First-principles data

According to r2SCAN+rVV10, the etch step (*N)2(*NH)Si(NH2) + HF(g) + NH3(g) → (*N)2SiF(NH2)···*NH2 + NH3(g) (HF adding across the Si-N back bond (to *NH), with NH3 as the proton's relay) on (0001) surface of β-Si3N4 with 6.0 NH2 nm⁻² and 6.0 NH nm⁻² (cell area 1.50 nm²) (remark: not checked against measurements) has a total binding energy of the two co-adsorbed molecules before reaction (negative if bound) of -1.25 eV, an energy change of reaction, separated reactants to products after desorption of 0.20 eV, a reaction energy from the separated reactants to the adsorbed products, before desorption of -0.13 eV and a product desorption energy of 0.32 eV.

According to ωB97M-V//r2SCAN+rVV10, the etch step (*O)3Si(OH) + HF(g) + NH3(g) → (*O)2SiF(OH) + *OH + NH3(g) (HF breaking the Si-O back bond, with NH3 as the proton's relay) on amorphous SiO2 with 4.1 OH per nm² (at a site where one Si atom starts bonded to O at 1.60, O at 1.63, O at 1.64, O at 1.64 Å, 1.45 nm² cell) (remark: not checked against measurements; one patch of a glass that a learned potential made; one site of one small amorphous model; the surface is metastable, as it has a lower form) has a total binding energy of the two co-adsorbed molecules before reaction (negative if bound) of -1.63 eV, an energy change of reaction, separated reactants to products after desorption of -0.85 eV, a ΔE_rxn (separated reactants → separated products, most favourable site found) of -1.64 eV and a reaction energy from the separated reactants to the adsorbed products, before desorption of -1.50 eV.

At the r2SCAN+rVV10 level, the etch step (*Ge)2(*SiH)SiF + HF(g) + H2O(g) → (*Ge)(*SiH)SiF2 + *GeH + H2O(g) (HF breaking the Si-Ge back bond, with H2O as the proton's relay; Ge in place of two of the site's Si neighbours) on Si(100)-(2×1), with one H on each dimer atom (1.18 nm² cell) (remark: not checked against measurements) shows a total binding energy of the two co-adsorbed molecules before reaction (negative if bound) of -0.90 eV, an energy change of reaction, separated reactants to products after desorption of -0.76 eV, a reaction energy from the separated reactants to the adsorbed products, before desorption of -1.11 eV and a product desorption energy of 0.35 eV.

According to HSE06-D3(BJ)//r2SCAN+rVV10, the etch step (*Ge)2(*GeH)GeF + HF(g) + NH3(g) → (*Ge)2GeF2 + *GeH2 + NH3(g) (HF breaking the Ge-Ge dimer bond, with NH3 as the proton's relay) on Ge(100)-2×1 with the dangling bond of every dimer atom saturated by one H (in-plane cell area of 1.28 nm²) (remark: not checked against measurements) has a total binding energy of the two coadsorbed reactants relative to the free molecules and surface (negative if bound) of -1.00 eV, a ΣE(isolated products) − ΣE(isolated reactants) of -0.50 eV, a reaction energy from separated reactants to adsorbed products of -0.76 eV and a desorption energy of the gas-phase product of 0.26 eV.